DFT results

With HSE06 on r²SCAN geometries, we obtain for a Zn atom (neighbours O at 1.94, 2.04 and 2.10 Å; H at 1.66 Å; nearest metal Ga at 3.00 Å; 1.59 Å from the defect) at an O vacancy holding one H (charge -1; as H on metal; the missing O was bonded to 2 In and 2 Zn; nearest metals Zn at 1.6 Å, Zn at 2.2 Å, In at 2.3 Å, In at 2.6 Å and Zn at 3.1 Å) in amorphous form of InGaZnO4 (remark: such values missed their lab check; a learned potential made the glass; it may ionize in a larger cell; metals trap two of the electrons, and in HSE06 such forms are almost never as stable as charge +1; includes a lasting rearrangement of the glass) a C_Q(⁶⁷Zn) of -17.5 MHz and an electric field gradient asymmetry parameter of 0.39.
With HSE06 on r²SCAN geometries, we obtain for a Zn atom (bonded to 4 O at 1.95 to 2.04 Å) in non-crystalline In–Ga–Zn oxide with [In]:[Ga]:[Zn] = 2:2:1 (defect-free, quenched sample 4) (remark: such values missed their lab check; a learned potential made the glass) a C_Q(⁶⁷Zn) of -4.5 MHz.
Calculations on a Zn atom (bonded to 4 O; 2.66 Å from the defect) at interstitial H (charge +1; as a hydroxyl; nearest metals Ga at 2.3 Å, Zn at 2.7 Å, In at 2.7 Å, Ga at 2.9 Å and In at 2.9 Å) in amorphous In-Ga-Zn oxide (In:Ga:Zn = 1:3:2) with r²SCAN (remark: such values missed their lab check; a learned potential made the glass) yield a C_Q(⁶⁷Zn) of -20.3 MHz and an electric field gradient asymmetry parameter of 0.16.
Calculations on a Zn atom (bonded to 4 O; to 5 O without the defect; 3.59 Å from the defect) at an O vacancy holding one H (charge -1; as H on metal; the missing O was bonded to 1 In and 2 Ga; nearest metals Ga at 1.9 Å, In at 2.5 Å, Ga at 2.7 Å, In at 3.0 Å and In at 3.6 Å) in amorphous In-Ga-Zn oxide (In:Ga:Zn = 1:2:1) with LAK on r²SCAN geometries (remark: such values missed their lab check; a learned potential made the glass; metals trap two of the electrons, and in HSE06 such forms are almost never as stable as charge +1; includes a lasting rearrangement of the glass) yield a C_Q(⁶⁷Zn) of 36.9 MHz.
With LAK on r²SCAN geometries, we obtain for a Zn atom (bonded to 5 O; 3.96 Å from the defect) at an O vacancy (charge +2; the missing O was bonded to 2 In and 2 Zn; nearest metals Zn at 2.3 Å, In at 2.6 Å, Zn at 2.8 Å, In at 2.8 Å and Ga at 3.1 Å) in non-crystalline In–Ga–Zn oxide with [In]:[Ga]:[Zn] = 5:1:3 (remark: such values missed their lab check; a learned potential made the glass; includes a lasting rearrangement of the glass) a C_Q(⁶⁷Zn) of -19.4 MHz.
Calculations on a Zn atom (bonded to 4 O; 2.96 Å from the defect) at interstitial H (charge -1; as H on metal; nearest metals Zn at 1.6 Å, Zn at 1.9 Å, In at 2.9 Å, Zn at 3.0 Å and Zn at 3.0 Å) in amorphous In-Zn-O with In:Zn = 1:3 with r²SCAN (remark: such values missed their lab check; a learned potential made the glass; usually not the lowest form at this charge) yield a C_Q(⁶⁷Zn) of -22.4 MHz and an electric field gradient asymmetry parameter of 0.75.
With LAK on r²SCAN geometries, we obtain for a Zn atom (bonded to 4 O at 1.92 to 2.02 Å) in non-crystalline In–Ga–Zn oxide with [In]:[Ga]:[Zn] = 1:3:6 (defect-free, quenched sample 2) (remark: such values missed their lab check; a learned potential made the glass; the sign means little, as η is near 1) a C_Q(⁶⁷Zn) of -17.0 MHz.
Calculations on a Zn atom (bonded to 3 O; to 4 O without the defect; 3.74 Å from the defect) at an O vacancy holding one H (charge -1; as H on metal; the missing O was bonded to 1 In and 3 Zn; nearest metals Zn at 1.8 Å, Zn at 2.2 Å, In at 2.3 Å, Zn at 2.5 Å and Zn at 3.1 Å) in amorphous In-Zn oxide (In:Zn = 1:5) with HSE06 on r²SCAN geometries (remark: such values missed their lab check; a learned potential made the glass; it may ionize in a larger cell; metals trap two of the electrons, and in HSE06 such forms are almost never as stable as charge +1) yield a C_Q(⁶⁷Zn) of 22.5 MHz.